Simulation summary

Formula; Symmetry; System; Functional; Remark; Result
HgSb2Se2Cl2; C2/m; +1.6% biaxial strain in the (001) plane; DFT-r2SCAN; -; "ΔE vs. the undeformed cell 1.754 meV per atom; avg. in-plane stress (+ = tension) 0.577 GPa"
β-NaFeO2-type MgSiN2; -; +1.2% uniaxial strain along [100]; MACE-MPA-0 (machine-learned potential); -; "ΔE vs. the undeformed cell 1.137 meV per atom; applied uniaxial stress (σ > 0 for tension) 2.809 GPa"
In2Te5; I4/m; -1.5% biaxial strain in the (001) plane; PET-OMAD-S (machine-learned potential); -; "ΔE vs. the undeformed cell 2.399 meV per atom; avg. in-plane stress (+ = tension) -0.832 GPa"
Si4C3Ge; Pmm2; +1% biaxial strain in the (001) plane; rev-vdW-DF2; doubtful; ΔE vs. the undeformed cell 2.247 meV per atom